First-principles data

[HSE06@PBE] BPO4 in P1: theoretical band gap = 7.66 eV
[SevenNet-l3i5 (machine-learned potential)] In2Hf2O7 in C2/m (remark: without LO-TO splitting): highest phonon wavenumber at q = 0 (without LO–TO splitting) = 876 cm-1
[PBEsol] GaAl6N7 in R3m, at 10 GPa: volume per atom = 10.1 Å3/atom
[vdW-DF-C09] Ta3Al3C5 in P63/mmc, at 5 GPa: density of states within about 0.4 eV of the Fermi energy = 0.247 states/eV per atom